Formula  Space group  System  Method  Result
CdIn2SiN4  I-42m  P = 10 GPa  mBEEF  V/N 12.9 Å^3/atom
In2B2P3As  P-4m2  -  DFT (PBEsol)  lowest zone-center optical phonon frequency (negative if imaginary) 25.40 cm^-1
Au2InAlTe4  I-4  lattice fixed to that of Ag2InAlTe4  HSE12+SOC  theoretical minimum direct band gap 0.527 eV
TiAg2Sb  P4/mmm  lattice fixed to that of TiCu2Sb  DFT (PBEsol)  mean density of states in a window of roughly ±0.2 eV centred on EF 0.442 states/eV per atom; Fermi-surface average of vF 4.568 10⁵ m/s; free-carrier plasma energy averaged over all directions 4.291 eV; unscreened plasma energy in the basal plane 4.625 eV; c-axis unscreened plasma energy 3.531 eV; ρ × λ (directional average) 13.36 10⁻¹⁶ Ω m²